When Tl₄Ga₄S₆TeSe (Cm, #8) is calculated with optB88-vdW (remark: doubtful: it includes the strain energy of another functional's geometry), the E_mix (ref. Tl₂Ga₂S₃Te and Tl₂Ga₂S₃Se, both Pm) is 3.022 meV/atom.